crystal & symmetry & functional & result \\
\hline
LiLaTl & P$\bar{6}$2m & r²SCAN & formation energy -0.41 eV per atom \\
PtPaSe4 & P2/m & r2SCAN+rVV10 & magnetic moment 0.00 μB per atom \\
RbVO$_3$ (rubidium metavanadate) & P4mm & r2SCAN+rVV10 & magnetic moment 0.00 μB per atom \\
Rb$_3$BAs$_2$ & C2/c & HSEsol & magnetic moment 0.00 μB per atom \\
CaCO$_3$ (calcium carbonate) & P$\bar{1}$ & HSE06 & calculated band gap 6.82 eV \\
Cu4Re3O13 & P-42m & r²SCAN & formation energy -1.27 eV per atom \\
BiOF & R-3m & r2SCAN+D4 & formation energy -1.96 eV per atom \\
BaAgAs & P$\bar{6}$m2 & HSE06 & calculated band gap 0.28 eV \\